When LaCuGe$_{2}$Si (No. 107) is calculated with optB88-vdW, the formation energy per atom is -0.42 eV atom⁻¹.
When HfTiNbN3 (I4mm) is calculated with SevenNet-0 (machine-learned potential), the compression modulus is 304 GPa.
When Al$_{2}$CO (aluminum monoxycarbide) (No. 115) is calculated with DD-r2SCANH, the calculated lowest direct bandgap is 2.907 eV.
When Sc$_{3}$Ag$_{2}$Zn$_{3}$ (No. 189) is calculated with r2SCAN+SOC, the formation energy per atom is -0.23 eV atom⁻¹.